DFT results

According to r2SCAN on r2SCAN+rVV10 geometries, a surface W atom (bonded to H and 10 W, and to C of the adsorbate; level with the adsorbate-free surface's top heavy atom) beside reacted Ta(NMe2)5 (split into C8H24N4Ta (on W) and C2H6N (on W)) on bare W(110) (coverage 0.88 per nm²) (remark: other products may be lower) has a ground-state Bader charge of W of 0.05 e and a QTAIM charge of W in the presence of the core hole, including the hole's charge of -0.53 e.

At the ωB97M(2)//PBE0-D3(BJ) level, the gas-phase reaction Al(CH3)2Cp → Al(CH3)Cp + CH3 (remark: not checked against measurements) shows a reaction enthalpy Δ_rH at T = 298 K of 328.7 kJ/mol.

According to r2SCAN+rVV10, ZrO2:Sr (3.12 cat%) in the monoclinic P21/c phase with compensating V_O on 1.56% of sites (in-plane lattice fixed to the polar phase's (001) plane at -3% biaxial strain, most stable orientation of this phase, one Zr31SrO63 special quasirandom structure) (remark: not checked against measurements) has a ΔE relative to the polar Pca2_1 film of -13.1 meV per formula unit.

At the r2SCAN level, an O atom (bonded to 2 In, 1 Ga and 1 Zn; to 1 In, 1 Ga and 1 Zn without the defect; 2.61 Å from the defect) at an O vacancy holding one H (charge +1; as H on metal; the missing O was bonded to 2 In and 1 Zn; nearest metals In at 2.1 Å, In at 2.1 Å, Zn at 2.3 Å, Ga at 2.9 Å and Zn at 3.1 Å) in am-InGaZnO4 (remark: such values missed their lab check; a learned potential made the glass; the structure isn't a minimum in HSE06) shows an electric quadrupole coupling constant C_Q of the O-17 nucleus of 2.37 MHz and an asymmetry parameter η of the electric field gradient tensor of 0.84.

According to r2SCAN+rVV10, the reaction Mg(C5H5)2(g) → MgC5H5* + C5H5* (dissociative adsorption; MgC5H5 goes to the Ga atom and C5H5 to the N atom) at two top atoms that surface each other across a trough (bare Ga and bare N) on unpassivated clean GaN(11-20) surface (surface cell area 1.14 nm²) (remark: this method missed its lab check on barriers; a higher saddle may lie on the way; a lower path may exist; crowded by its periodic images; one fragment hasn't reached its own site; the saddle covers only a later part of the step) has a surface reaction barrier from the adsorbed reactant, E_act of 2.88 eV, an E_TS relative to separated reactants of 1.00 eV, a ΔE‡_rev of 1.59 eV and an energetic span δE, max(E_j − E_i) with state j after state i of 2.88 eV.

According to optB88-vdW//rev-vdW-DF2, the formation of Mo(NH)(CO)* and H* from Mo(NH2)(CO)* on the Mo/N-terminated β-Mo2N(001) slab (remark: this method puts whole depositions too far uphill) has a reaction energy at infinite separation of the adsorbed species of 0.08 eV.

According to rev-vdW-DF2//r2SCAN+rVV10, the reaction Zn* + 2 F* + CH3SH(g) → Zn vacancy + ZnF(SCH3)(g) + HF(g) at a top Zn atom (originally bonded to 4 F and 1 O) on fluorinated w-ZnO(10-10) (11.9 F/nm²) (surface unit cell of 1.34 nm²) (remark: r2SCAN+rVV10 missed its lab check on which materials etch; the surface is metastable, as it has a lower form) has an energy of the overall reaction per atom removed of 1.94 eV.

According to r2SCAN+SOC + Boltzmann transport with a constant mean free path, orthorhombic Ni2Ge in Pnma (DFT-r2SCAN optimised structure, b_0 < a_0 < c_0) (remark: the same calculation in r2SCAN missed its lab check; the mean Hall coefficient's sign depends on the scattering that is assumed) has a 295 K ordinary Hall coeff. (low field, B along a, − for electrons, + for holes) of -0.346 ×10⁻¹⁰ m³/C, an ordinary Hall coefficient R_0 at 295 K in a weak field parallel to b (negative for electron-like carriers) of -1.88 ×10⁻¹⁰ m³/C, a low-field ordinary R_H (295 K, H ∥ c) of 0.020 ×10⁻¹⁰ m³/C and a direction-averaged ordinary low-field Hall coefficient R_H at 295 K (negative for electrons) of -0.735 ×10⁻¹⁰ m³/C.